Simulation summary

K4Ba2GeP4 (Cc) by r2SCAN+rVV10 -> conduction-band density-of-states effective mass 0.30 mₑ, conduction-band effective DOS at 300 K 4.2e+18 per cm³, energy difference between the first and second conduction bands 0.85 eV, valence-band hole effective mass 2.8 mₑ, density-of-states mass md* for holes 2.5 mₑ, Nv at 300 K 1e+20 per cm³
Fe3O2F4 (Pm) by r2SCAN+U -> conduction-band density-of-states effective mass 10 mₑ, conduction-band effective DOS at 300 K 8.3e+20 per cm³, gap to the next-higher conduction band in the same spin channel 0.00 eV, energy offset to the CBM of the other spin channel 0.31 eV, density-of-states mass md* for holes 15 mₑ, Nv at 300 K 1.4e+21 per cm³
rhombohedral MnCN2 (manganese(II) carbodiimide) (R-3m, rhombohedral) by DFT (r2SCAN) -> conduction-band density-of-states effective mass 3.4 mₑ, conduction-band effective DOS at 300 K 1.6e+20 per cm³, gap to the next-higher conduction band in the same spin channel 1.37 eV, valence-band hole effective mass 0.83 mₑ, density-of-states mass md* for holes 1.7 mₑ, Nv at 300 K 5.5e+19 per cm³
orthorhombic AgCoPdO4 (Imma, orthorhombic) by r2SCAN+U -> conduction-band density-of-states effective mass 0.85 mₑ, conduction-band effective DOS at 300 K 2e+19 per cm³, energy difference between the first and second conduction bands 0.36 eV, valence-band hole effective mass 5.7 mₑ, density-of-states mass md* for holes 14 mₑ, Nv at 300 K 1.3e+21 per cm³
rhombohedral Ge4Te3Se (R3m, rhombohedral) by r2SCAN+rVV10 -> conduction-band density-of-states effective mass 0.84 mₑ, conduction-band effective DOS at 300 K 1.9e+19 per cm³, energy difference between the first and second conduction bands 0.24 eV, valence-band hole effective mass 0.20 mₑ, density-of-states mass md* for holes 0.77 mₑ, Nv at 300 K 1.7e+19 per cm³
orthorhombic SrCr2O4 (Pnma, orthorhombic) by r2SCAN+U -> conduction-band density-of-states effective mass 2.5 mₑ, conduction-band effective DOS at 300 K 9.9e+19 per cm³, gap to the next-higher conduction band in the same spin channel 0.16 eV, valence-band hole effective mass 6.3 mₑ, density-of-states mass md* for holes 6.2 mₑ, Nv at 300 K 3.8e+20 per cm³
monoclinic Sr2Fe(CO3)F5 (P21/c, monoclinic) by r2SCAN+U -> conduction-band density-of-states effective mass 40 mₑ, conduction-band effective DOS at 300 K 6.4e+21 per cm³, gap to the next-higher conduction band in the same spin channel 0.00 eV, valence-band hole effective mass 9.6 mₑ, density-of-states mass md* for holes 8.8 mₑ, Nv at 300 K 6.5e+20 per cm³
Sr2InNbO6 (P21/c) by DFT (r2SCAN) -> conduction-band density-of-states effective mass 1.6 mₑ, conduction-band effective DOS at 300 K 5e+19 per cm³, energy difference between the first and second conduction bands 0.00 eV, valence-band hole effective mass 2.9 mₑ, density-of-states mass md* for holes 7.2 mₑ, Nv at 300 K 4.8e+20 per cm³
rhombohedral KPu4Br8 (R-3m, rhombohedral) by r2SCAN+rVV10 -> conduction-band density-of-states effective mass 15 mₑ, conduction-band effective DOS at 300 K 1.4e+21 per cm³, gap to the next-higher conduction band in the same spin channel 0.00 eV, density-of-states mass md* for holes 15 mₑ, Nv at 300 K 1.5e+21 per cm³, spacing between the uppermost valence band and the next one of like spin 0.30 eV
monoclinic Co2IO6 (P2/m, monoclinic) by r2SCAN+U -> conduction-band density-of-states effective mass 8.7 mₑ, conduction-band effective DOS at 300 K 6.5e+20 per cm³, gap to the next-higher conduction band in the same spin channel 0.31 eV, valence-band hole effective mass 16 mₑ, density-of-states mass md* for holes 22 mₑ, Nv at 300 K 2.5e+21 per cm³
triclinic HfZr3O8 (P1, triclinic) by DFT (r2SCAN) -> conduction-band density-of-states effective mass 5.2 mₑ, conduction-band effective DOS at 300 K 3e+20 per cm³, energy difference between the first and second conduction bands 0.07 eV, valence-band hole effective mass 2.2 mₑ, density-of-states mass md* for holes 2.7 mₑ, Nv at 300 K 1.1e+20 per cm³
monoclinic Mg3FeCl8 (C2/m, monoclinic) by r2SCAN+U+rVV10 -> conduction-band density-of-states effective mass 23 mₑ, conduction-band effective DOS at 300 K 2.8e+21 per cm³, gap to the next-higher conduction band in the same spin channel 0.20 eV, valence-band hole effective mass 37 mₑ, hole mass mh along the layers 27 mₑ, density-of-states mass md* for holes 14 mₑ